trigonal Pb5ZnSeTe5 (No. 156) by r²SCAN -> electron band mass 0.19 m_e
tetragonal SrFeSn3 (No. 107) by PET-OMat-S (machine-learned potential) (remark: without LO-TO splitting) -> ω_max(Γ) 244 cm^-1
monoclinic ZrMo2S8 (No. 12) by r2SCAN+D3(BJ) -> near-Fermi-level density of states (DOS, window half-width ≈ 0.4 eV) 0.170 states/eV per atom
L12 Fe3Pt by BEEF-vdW -> near-Fermi-level density of states (DOS, window half-width ≈ 0.2 eV) 1.069 states/eV per atom, average electron speed at the Fermi level 2.888 10⁵ m/s, spin polarization near E_F -73.61 %, elastic constant C11 174.4 GPa, elastic constant C12 178.1 GPa, elastic constant C13 161.9 GPa
hexagonal Al4InGaN2 (No. 187) by MS0 -> average volume per atom 13.4 Å³/atom
orthorhombic ZrTe5 (No. 63), ε_biax = -2% in the (001) plane by SCAN+rVV10 -> average volume per atom 32.5 Å³/atom
Ta2Re2S5Te3 (P3m1) by r2SCAN+D3(BJ) -> near-Fermi-level density of states (DOS, window half-width ≈ 0.4 eV) 0.704 states/eV per atom
HfNi2Si2 (I4/mmm), -1.5% uniaxial strain along [100] by PET-OMat-S (machine-learned potential) -> E_strained − E_unstrained 1.321 meV atom⁻¹, uniaxial tensile stress (negative in compression) -2.075 GPa
orthorhombic TlPbI3 (No. 62) by PET-MAD-S 1.6 (machine-learned potential) (remark: without LO-TO splitting) -> ω_max(Γ) 119 cm^-1
tetragonal PdNi2Si6 (No. 139) by GGA-PBEsol -> near-Fermi-level density of states (DOS, window half-width ≈ 0.2 eV) 0.318 states/eV per atom
cubic Ti3Ge (No. 223) by HSE06 (remark: doubtful: it includes the strain energy of another functional's geometry) -> ΔH_f -0.40 eV atom⁻¹
NbRu4Al3 (Cmmm), +1.6% biaxial strain in the (100) plane by HISS -> average volume per atom 13.9 Å³/atom